First-principles data

When the reaction Mo(CH2CHCH2)Cp(CO)2* → Mo(CH2CHCH)Cp(CO)2* + H* on Mo(110) precovered with 4.6 H per nm² (1.75 nm² cell) is calculated with harmonic transition-state theory on optB88-vdW//rev-vdW-DF2 (remark: the same calculation in rev-vdW-DF2 missed its lab check on clean surfaces' barriers; may be too fast, as any rise to the separated fragments isn't counted), the log10 of the unblocked reaction probability per gas-surface encounter at 300 °C (no blocking by the layer) is 0.0.